Computed values

Compound, Symmetry, Functional, Calculated E_gap [eV], measured
delta′-niobium(III) nitride, "P6_3/mmc, hexagonal", HSE06 hybrid DFT, 0.0, "NbN (phase not stated): band gap = 0 eV (a metal, no gap)"